First-principles data

Q: What does RPA+rSE@PBEsol//r²SCAN+rVV10 give for the HCl/β-Si3N4(0001) adsorption system with site densities of 6.0 per nm² for OH and 6.0 per nm² for NH (0.67 intact molecules per nm²) (remark: not checked against measurements; the surface is metastable, as it has a lower form)?
A: The adsorption energy, defined as E(adsorbate/surface) − E(surface) − E(free adsorbate) is -0.26 eV.

Task: estimate the rev-vdW-DF2 result for Ni(iPr-dad)2 adsorbed on Ni/Si-terminated NiSi(111) (iPr-dad: 1,4-diisopropyl-1,4-diazabutadiene) (remark: this method missed its lab check).
Answer: energy of adsorption (negative = exothermic) -1.86 eV and formation energy w.r.t. Ni(s) + CH4(g) + NH3(g) + H2(g) 13.89 eV

Q: What does rev-vdW-DF2 give for cyclo[CH(CH3)CH2CH2CH2CH2](ads) on Al3Sc(111), Al/Sc-terminated (remark: this method missed its lab check)?
A: The energy of adsorption (negative = exothermic) is -0.55 eV and the reaction energy of formation from gaseous CH4 and gaseous H2 is 3.45 eV.

Task: estimate the rev-vdW-DF2//r²SCAN+rVV10 result for CH4 adsorbed on Si(100)-(2×1), with one Cl on each dimer atom (coverage 0.85 per nm², intact) (remark: not checked against measurements).
Answer: adsorption energy, defined as E(adsorbate/surface) − E(surface) − E(free adsorbate) -0.10 eV

Task: estimate the ωB97M-V//r²SCAN+rVV10 result for MeCHO adsorbed on α-cristobalite SiO2(101) with 4.9 single silanols per nm² (coverage 0.61 per nm², intact) (remark: the same calculation in r2SCAN+rVV10 missed its lab check; at best metastable, as a reacted form is lower in r2SCAN+rVV10).
Answer: adsorption energy, defined as E(adsorbate/surface) − E(surface) − E(free adsorbate) -0.71 eV

Q: What does rev-vdW-DF2//r²SCAN+rVV10 give for SiF4 adsorbed on fluorinated wurtzite ZnO(10-10), with 11.9 F per nm² (coverage 0.75 per nm², intact) (remark: not checked against measurements; distant slab atoms move, so it may depend on the cell's size; the surface is metastable, as it has a lower form; a bond of the surface opens)?
A: The adsorption energy, defined as E(adsorbate/surface) − E(surface) − E(free adsorbate) is -0.02 eV.

Q: What does rev-vdW-DF2//r²SCAN+rVV10 give for EtOH adsorbed on hydroxylated rutile SnO2(110), with 4.7 terminal OH and 4.7 bridging OH per nm² (0.78 intact molecules per nm²) (remark: not checked against measurements; depends on the slab's thickness)?
A: The adsorption energy, defined as E(adsorbate/surface) − E(surface) − E(free adsorbate) is -0.72 eV.

Task: estimate the r²SCAN+rVV10//rev-vdW-DF2 result for CH3CH2I on EtCp-precovered Ru(0001) (1.9 EtCp/nm²) (slab cell with a surface area of 1.59 nm²) (remark: the same calculation in rev-vdW-DF2 missed its lab check on clean surfaces).
Answer: energy of adsorption (negative = exothermic) -1.38 eV